Simulation summary

[optB88-vdW+U] HgPb₂SeTe₂ (I4/mmm, tetragonal): mean density of states in a window of roughly ±0.2 eV centred on EF = 0.219 states/eV per atom
[vdW-DF-cx] La2Ir5PtCd (Cm), at 5 GPa: mean density of states in a window of roughly ±0.2 eV centred on EF = 0.892 states/eV per atom
[vdW-DF2] In₂CO (R3̄m, rhombohedral), +0.8% equibiaxial strain in (0001): mean density of states in a window of roughly ±0.2 eV centred on EF = 0.146 states/eV per atom
[GGA-PBEsol] CrV₆Ge (Pm3̄, cubic), under 6 GPa pressure: mean density of states in a window of roughly ±0.2 eV centred on EF = 0.795 states/eV per atom
[LAK] In₅Zr₄Zn (P4/mmm, tetragonal): mean density of states in a window of roughly ±0.2 eV centred on EF = 0.520 states/eV per atom
[r2SCAN+rVV10] TiW₂S₂Se₄ (P3m1, trigonal), -3.6% strain along [112̄0], no Poisson relaxation: mean density of states in a window of roughly ±0.2 eV centred on EF = 0.228 states/eV per atom
[r²SCAN] Ir₅Ge₂Si₃ (P2/m, monoclinic), under 4.5 GPa pressure: mean density of states in a window of roughly ±0.2 eV centred on EF = 0.322 states/eV per atom
[HSE] CuPdPtMo (F4̄3m, cubic): mean density of states in a window of roughly ±0.2 eV centred on EF = 0.886 states/eV per atom, average band velocity magnitude at EF = 3.008 10⁵ m/s
[r²SCAN] AgNi₂Sc₃ (P4/mmm, tetragonal), +1.2% equibiaxial strain in (100): mean density of states in a window of roughly ±0.2 eV centred on EF = 0.690 states/eV per atom, strain energy Es = 1.921 meV/atom, half-trace of the in-plane stress tensor (compression negative) = 1.676 GPa
[SOGGA] PtPd₂CoTe₆ (R3̄, rhombohedral), under 2 GPa pressure (remark: doubtful): mean density of states in a window of roughly ±0.2 eV centred on EF = 0.463 states/eV per atom
[LAK] α-PtTi, +2% equibiaxial strain in (100): mean density of states in a window of roughly ±0.2 eV centred on EF = 0.875 states/eV per atom, average band velocity magnitude at EF = 3.203 10⁵ m/s
[MS2] inverse perovskite InSc₃N: mean density of states in a window of roughly ±0.2 eV centred on EF = 0.487 states/eV per atom
[rMS-RPBEl] Ru₄Ti₃Mg (R3̄m, rhombohedral): mean density of states in a window of roughly ±0.2 eV centred on EF = 0.677 states/eV per atom
[r²SCAN] B20 NiSi, sheared by +1.5% between the [001] and [110] axes: mean density of states in a window of roughly ±0.2 eV centred on EF = 0.309 states/eV per atom, strain energy Es = 0.641 meV/atom, shear stress component = 1.138 GPa
[GGA-PBEsol] Ni₂SiGe (Fm3̄m, cubic), under 12 GPa pressure: mean density of states in a window of roughly ±0.2 eV centred on EF = 0.350 states/eV per atom, average band velocity magnitude at EF = 6.667 10⁵ m/s
[WC] RhMnTe (F4̄3m, cubic): mean density of states in a window of roughly ±0.2 eV centred on EF = 0.433 states/eV per atom, average band velocity magnitude at EF = 4.767 10⁵ m/s, spin polarisation in the vicinity of the Fermi level = 93.89 %, maximum local spin moment = 3.644 μ_B
[MS-PBEl] NiPtMoMn (Pmmm, orthorhombic), in the VMoPtNi lattice (remark: doubtful): mean density of states in a window of roughly ±0.2 eV centred on EF = 0.707 states/eV per atom, average band velocity magnitude at EF = 2.640 10⁵ m/s, spin polarisation in the vicinity of the Fermi level = -24.85 %, maximum local spin moment = 2.834 μ_B
[GGA-PBEsol] SnAu₆Ti (C2/m, monoclinic), +0.75% equibiaxial strain in (001): mean density of states in a window of roughly ±0.2 eV centred on EF = 0.494 states/eV per atom, strain energy Es = 0.746 meV/atom, half-trace of the in-plane stress tensor (compression negative) = 0.940 GPa
[SOGGA] Zn₂Co₂Ce₃ (C2/m, monoclinic), under 6 GPa pressure: mean density of states in a window of roughly ±0.2 eV centred on EF = 1.468 states/eV per atom
[HSE] NiPtCuAl3 (Pmm2): mean density of states in a window of roughly ±0.2 eV centred on EF = 0.272 states/eV per atom
[GGA-PBEsol] AlB2-type MnB2 (P6/mmm) (remark: not the ground state): mean density of states in a window of roughly ±0.2 eV centred on EF = 0.310 states/eV per atom, average band velocity magnitude at EF = 4.936 10⁵ m/s, spin polarisation in the vicinity of the Fermi level = -0.99 %, Voigt–Reuss–Hill shear modulus = 186.7 GPa, VRH Young's modulus = 459.8 GPa, second-order elastic constant C11 = 644.6 GPa
[r²SCAN] MgCaSb (I4/mmm, tetragonal), -3% [001] uniaxial strain: mean density of states in a window of roughly ±0.2 eV centred on EF = 0.210 states/eV per atom, strain energy Es = 7.768 meV/atom, uniaxial tensile stress (negative in compression) = -3.142 GPa
[GGA-PBEsol] CuNiO2 (I4122), +1% biaxial strain in the (100) plane: mean density of states in a window of roughly ±0.2 eV centred on EF = 0.673 states/eV per atom, strain energy Es = 1.292 meV/atom, half-trace of the in-plane stress tensor (compression negative) = 2.039 GPa
[AM05] Al₆Cu₃Pt (P3m1, trigonal), -1.2% equibiaxial strain in (0001): mean density of states in a window of roughly ±0.2 eV centred on EF = 0.277 states/eV per atom